Ti6CrBi2 (P-62m, hexagonal) by r2SCAN (remark: With all its spins parallel, the crystal lies 56 meV per spin above this order in r2SCAN, which is far more than in the model. So its spins don't follow the model, and none of these values can be relied on) => average on-site plus induced spin moment μ_s per Cr 1.34 Bohr magnetons
Rb3MnF7 (P4/mbm, tetragonal) by r2SCAN+U => average on-site plus induced spin moment μ_s per Mn 3 Bohr magnetons